DFT results

hexagonal Zr2BeSiS [P-6m2]; HSE06; computed bandgap energy 0.00 eV
tetragonal SrNi2P2 [I4/mmm]; r²SCAN+rVV10; computed bandgap energy 0.00 eV; vs observed: SrNi2P2 (phase not stated): band gap 0 eV (a metal, no gap)